Within AM05, YSc<sub>2</sub>InN<sub>4</sub> [No. 139] (+6.75% shear strain between [110] and [001]) is found to have a computed smallest direct gap of 0.403 eV.
Within PBEsol, MgCd<sub>3</sub>S<sub>2</sub>Se<sub>2</sub> [No. 156] (on the lattice of MgZn3S2Se2) is found to have a computed smallest direct gap of 1.157 eV.
Within PBE, NiAs-type molybdenum mononitride [No. 194] (+2.25% biaxial strain in the (10-10) plane, other dimensions held) is found to have an average nearest-neighbour interatomic distance of 2.210 Å, a shortest N–X distance (X in the first shell) of 2.210 Å and a largest N–ligand distance in the first coordination shell of 2.217 Å.
CsNaF<sub>2</sub> [No. 166] was studied in revPBE (remark: doubtful), where its hole eff. mass (directional harmonic avg.) equals 2.463 m_0.
Within SevenNet-l3i5 (machine-learned potential), Rb<sub>2</sub>Hf<sub>2</sub>O<sub>5</sub> [No. 123] is found to have an E<sub>form</sub> of -2.8 eV/atom.
NaTlO [No. 186] (+0.5% biaxial strain in the (0001) plane) was studied in PET-OMat-S (machine-learned potential), where its strain-induced change in total energy equals 0.257 meV atom⁻¹ and its direction-averaged in-plane stress σ<sub>ip</sub> (positive for tension) equals 0.382 GPa.
Within PBEsol, Mg<sub>3</sub>Zn<sub>2</sub>CdS<sub>3</sub>Se<sub>3</sub> [No. 157] (+1.2% uniaxial strain along [0001]) is found to have a lattice parameter a of 7.006 Å, a c of 6.634 Å, a calculated density of 3.822 g/cc, an average nearest-neighbour interatomic distance of 2.414 Å, a shortest Se–X distance (X in the first shell) of 2.440 Å and a largest Se–ligand distance in the first coordination shell of 2.624 Å.
Within r2SCAN, a sheet of In<sub>2</sub>SbAsSe<sub>3</sub>Te<sub>3</sub> (remark: doubtful) is found to have an ionization potential (IP) of 5.5 eV.
Within AM05, InGaSbAs [No. 160] is found to have an average volume per atom of 29 Å³ per atom.
Within SevenNet-0 (machine-learned potential), Cu (copper) is found to have a bulk elastic modulus of 143 GPa. In the lab, it shows a bulk modulus of 138 GPa (293 K, 99.9% purity).
Within HSE06@PBE, Mg2GeO2Se2 [Cm] (-3% uniaxial strain along [010]) is found to have a computed energy gap of 1.5 eV.
CsNaPb<sub>2</sub>Cl<sub>6</sub> [No. 123] was studied in PBEsol, where its average volume per atom equals 35 Å³ per atom.